DFT results

The (001) surface plane of Sr2CrN3 (space group No. 2) (18.1 Å film) was studied in DFT-LDA, where its ionization potential equals 3.53 eV.
Within r2SCAN meta-GGA, the (100) surface plane of SrZnO2 (space group No. 62) (14.5 Å film) is found to have an ionization potential of 5.14 eV.